First-principles data

compound; case; functional; onset of empty d states above E_C in HSE06-based G0W0 [eV]
pyrophanite (MnO₃Ti); start: HSE06; spin-polarised G0W0@HSE06; 0.00